First-principles data

Calculations on a nearest-neighbor Ca_Zr–Hf_Zr pair in m-ZrO2 (defect charge of -2) with DFT (r2SCAN) (remark: such values missed their lab check, which had only other elements) yield an initial-state chemical shift of the zirconium 3d binding energy for one atom 3.1 Å from the centre of the defect, referenced to the perfect lattice of -0.53 eV and an initial-state chemical shift of the zirconium 3d binding energy for one atom 4.3 Å from the centre of the defect, referenced to the perfect lattice of -0.48 eV. Calculations on a nearest-neighbor F_O–La_Zr pair in HfZrO4 in Pc, No. 7 (polar o-phase, (001) planes stacked Hf/Zr/Hf/Zr, q = 0, O site with 2 × d(Zr–O) of 2.04–2.16 Å and 1 × d(Hf–O) of 2.13 Å) with DFT (r2SCAN) (remark: such values missed their lab check, which had only other elements) yield an initial-state chemical shift of the zirconium 3d binding energy for one atom 2.9 Å from the centre of the defect, referenced to the perfect lattice of 0.19 eV.